Compound  Symmetry  Case  Functional  Elastic stiffness constant C44 [GPa]  Poisson's ratio from the Hill-averaged bulk and shear moduli  Speed of sound (longitudinal, polycrystalline) [km s⁻¹]  S-wave velocity of the polycrystalline material [km s⁻¹]  Debye characteristic temperature from elastic data [K]
La2Pd6In  P-3m1  -  SevenNet-0 (machine-learned potential)  16.98  0.407  3.553  1.404  172.7
Ca2NiLi3Ga4  P-4m2  -  MACE-MPA-0 (machine-learned potential)  15.14  0.323  3.886  1.988  247.1
Ba3FeNb2O9  P-3m1  -  PET-OMat-S (machine-learned potential)  43.10  0.291  5.487  2.977  406.5
HfZrN2O  I4mm  -  SevenNet-0+D3(BJ) (machine-learned potential)  10.46  0.413  5.288  2.036  264.3
LaAg6Si2  P4/mmm  -  PET-OMAD-S (machine-learned potential)  50.11  0.350  4.103  1.973  251.9
Mg2ZrPbO6  R3  on the lattice of Mg2ZrSnO6  MACE-MPA-0 (machine-learned potential)  78.23  0.299  6.532  3.495  510.4
Ti3In2  R-3m  -  PET-OMat-S (machine-learned potential)  49.50  0.338  4.669  2.311  288.8
Ca2Cd4Zn3Ga  P-4m2  -  MACE-MPA-0 (machine-learned potential)  5.12  0.416  2.966  1.126  133.9